At the PBE level, neutral C_In in niobium indium carbide MAX phase (32-atom cell, chemical potentials of the pure elements) shows an energy of formation of 3.07 eV.

According to WC, Mn2AuAl(110) surface (Pmmm) (9.0 Å slab) (remark: doubtful: it includes the strain energy of another functional's geometry) has a specific surface energy of 1.50 J/m2.

According to r²SCAN, GaAl2Sb2As (Cm) has a unit cell dimension a of 7.349 Å, a unit cell dimension b of 12.75 Å and a cell length c of 4.250 Å.

According to EAM (force field), Ag2CuAl2(001) surface (C2/m) (4.6 Å slab) has a specific surface energy of 1.24 J/m2.

At the r2SCAN+D3(BJ) level, a sheet of W2Se3S (Cm) (2-layer stack) shows an energy of cleavage of 0.47 J/m2.

At the PBE+D4 level, BaCa2NBi (P4/mmm) (remark: doubtful: the cell and its end members may not have kept one structure) shows an energy of mixing ΔE_mix (reference states: Ba3NBi and Ca3NBi, both in space group Pm-3m) of 89.54 meV per atom.

According to PBEsol, Sr2PbO4-type cadmium stannate(010) surface (5.0 Å slab) has a mean nearest-neighbour distance of 2.084 Å, a slab thickness between the outermost nuclei of 3.490 Å and a minimum atomic pair distance r_min of 2.051 Å.

At the LDA+U level, neutral Vac_Ti in titanium orthosilicate (TiSiO4) (F-43m) (supercell of 24 atoms) shows a calculated widest gap in the density of states around E_F of 3.341 eV and a calculated occupied-unoccupied gap of 0.000 eV.